Computed values

[M08-SO] Cs₂KInH₄ in Cm, #8: calculated smallest direct gap = 3.521 eV
[DFT-LDA] PbCd₄S₅ in Imm2, #44: calculated smallest direct gap = 1.570 eV
[DFT-LDA] Pb₃Cd₂S₅ in I4/mmm, #139, ε_biax = -1.5% in the (100) plane: calculated smallest direct gap = 0.536 eV
[DSH] K₆OSe₂ in P3̄m1, #164: calculated smallest direct gap = 3.856 eV, median energy of the optical transitions = 8.039 eV
[PBE0] Ca₂BiI in P3m1, #156: calculated smallest direct gap = 2.717 eV
[HSE06+D3] C₅FeO₅ in C2/c, #15, (100) biaxial strain, ε∥ = +2.4%, ε⊥ = 0: calculated smallest direct gap = 4.973 eV
[SCAN] ScLuO3 in R-3c, on the lattice of YLuO3: calculated smallest direct gap = 3.198 eV
[hybrid DFT (HSE06)] PbSeS in P4/mbm, #127: calculated smallest direct gap = 1.010 eV
[DFT-LDA] C₄H₄S₂ in P2₁, #4: calculated smallest direct gap = 1.662 eV
[DFT (r2SCAN)] LiBaBi in P6₃/mmc, #194: calculated smallest direct gap = 1.077 eV
[TASK] LiMgSeH in R3̄m, #166: calculated smallest direct gap = 5.466 eV
[hybrid DFT (HSE06)] AgCdAlTe₃ in Cm, #8, ε_biax = +1.6% in the (001) plane: calculated smallest direct gap = 1.256 eV, energy relative to the unstrained cell = 2.924 meV/atom, mean in-plane stress, positive in tension = 0.905 GPa